At the hybrid DFT (HSE06) level, SrZn(CO3)2 [P-4n2] shows a calculated band gap of 5.5 eV.